When Ag1 Mg1 Pt1 Sc1 (F-43m, cubic) is calculated with r2SCAN, the bulk modulus K is 111 GPa.
When Ag1 Ga3 P2 Se2 (P-4m2, tetragonal) is calculated with PBEsol, the bulk modulus K is 71 GPa.
We ran PET-OMAD-S (machine-learned potential) on S1 Se2 Sn5 Te2 (R3m, rhombohedral) and found that its bulk modulus K is 48 GPa.
We ran PBEsol on BaSrPd2P2 (P-3m1) and found that its bulk modulus K is 79 GPa.
When ordered Ba$_{0.25}$Sr$_{0.75}$S (P4/mmm, tetragonal) is calculated with PET-OMat-S (machine-learned potential), the bulk modulus K is 46 GPa.
When P1 Pd1 Y1 (F-43m, cubic) is calculated with PBEsol, the bulk modulus K is 114 GPa.
When Al1 H5 Rb2 (P4/mmm, tetragonal) is calculated with HSE06, the bulk modulus K is 20 GPa.
When IrRh2Pt (I-4m2) is calculated with SevenNet-0 (machine-learned potential), the bulk modulus K is 257 GPa.
When Sb3 Sc4 Se1 (Pm-3m, cubic) is calculated with PBEsol, the bulk modulus K is 75 GPa.
When Ge1 Ru6 Sn2 Zr3 (Immm, orthorhombic) is calculated with PBEsol, the bulk modulus K is 217 GPa.
We ran MACE-MPA-0 (machine-learned potential) on YAl2CNO (R-3m) and found that its bulk modulus K is 149 GPa.
We ran SOGGA on Al2 In1 N4 Sc1 (R-3m, rhombohedral) and found that its bulk modulus K is 227 GPa.
When ordered ZrTe$_{0.5}$Se$_{0.5}$ (Imma, orthorhombic) is calculated with PBEsol (remark: doubtful: it relaxed to a cell whose proportions differ from the given one's by over 8%), the bulk modulus K is 55 GPa.
We ran PET-OMat-S (machine-learned potential) on Hg2 Mg1 Se1 Te3 Zn1 (Cm, monoclinic) and found that its bulk modulus K is 37 GPa.
We ran PBEsol on Ge1 Hg1 Se1 (P3m1, trigonal) and found that its bulk modulus K is 27 GPa.
We ran PBEsol on Ag1 Ga1 Hg2 S1 Se3 (Cm, monoclinic) and found that its bulk modulus K is 56 GPa.
When C3 In1 Lu1 N6 (R3c, rhombohedral) is calculated with CAM-B3LYP, the bulk modulus K is 86 GPa.
We ran optB88-vdW on La4 S3 Sb2 (P-3m1, trigonal) and found that its bulk modulus K is 35 GPa.
When In1 S1 Sb3 Te5 (Cm, monoclinic) is calculated with PET-OMAD-S+D3(BJ) (machine-learned potential), the bulk modulus K is 49 GPa.
When ordered CoSi$_{0.75}$Ge$_{1.25}$ (P-43m, cubic) is calculated with PET-OMAD-S (machine-learned potential), the bulk modulus K is 156 GPa.
When SrSe3 (Pc) is calculated with PBEsol, the bulk modulus K is 34 GPa.
When Rb3 Sc3 Se5 Te1 (Cm, monoclinic) is calculated with PET-MAD-S 1.6 (machine-learned potential), the bulk modulus K is 40 GPa.
We ran PBEsol on Au2Zn (Cmc21) and found that its bulk modulus K is 137 GPa.
We ran PET-OMat-S (machine-learned potential) on Ru1 Si2 Zr2 (P4/mbm, tetragonal) and found that its bulk modulus K is 166 GPa.